* hexagonal GaN, complex of a gallium vacancy defect and hydrogen in an interstitial position (Vac_Ga–Hᵢ), charge +1, spin 3/2, about Cs symmetry, nucleus: Ga with 4 N at 1.93 to 1.95 Å, 1.94 Å from the atom with the most spin, mean of 2 alike: HSE06 (remark: a state with opposed spins is lower; the ground state is unsure; the isotropic part lacks core polarization) principal value of A(⁶⁹Ga) closest to zero -33.2 MHz, ⁶⁹Ga principal hyperfine coupling constant (second largest in magnitude) -33.7 MHz, largest-magnitude principal value of the ⁶⁹Ga hyperfine tensor -34.4 MHz
* beta-Ga₂O₃ (C2/m, monoclinic), tungsten on the gallium site (WGa), charge +2, spin 1/2, on the Ga site with 6 O at a mean 2.00 Å, about Cs symmetry, nucleus: Ga with 4 O at 1.82 to 1.91 Å, 3.51 Å from the atom with the most spin, mean of 2 alike: HSE06 (remark: the isotropic part lacks core polarization) principal value of A(⁶⁹Ga) closest to zero 13.6 MHz, ⁶⁹Ga principal hyperfine coupling constant (second largest in magnitude) 13.7 MHz, largest-magnitude principal value of the ⁶⁹Ga hyperfine tensor 16.5 MHz
* InGaZnO₄ (P2/m, monoclinic), complex of tin on the indium site and a zinc vacancy defect (SnIn–VZn), Ga and Zn ordered in rows, charge 0, spin 1/2, on the In site with 6 O at a mean 2.19 Å, about C1 symmetry, nucleus: Ga with 4 O at 1.82 to 1.89 Å, 2.41 Å from the atom with the most spin: HSE06 (remark: this charge is never the stable one; the isotropic part lacks core polarization) principal value of A(⁶⁹Ga) closest to zero -51.9 MHz, ⁶⁹Ga principal hyperfine coupling constant (second largest in magnitude) -54.3 MHz, largest-magnitude principal value of the ⁶⁹Ga hyperfine tensor -55.7 MHz
* zinc-blende GaAs (F-43m), vacancy of As next to interstitial H, charge +1, spin 1/2, about Cs symmetry, nucleus: Ga with 3 As at 2.46 to 2.48 Å and 1 H at 2.79 Å, with the most spin: HSE06 (remark: this charge is never the stable one; the isotropic part lacks core polarization) principal value of A(⁶⁹Ga) closest to zero 1552 MHz, ⁶⁹Ga principal hyperfine coupling constant (second largest in magnitude) 1556 MHz, largest-magnitude principal value of the ⁶⁹Ga hyperfine tensor 1769 MHz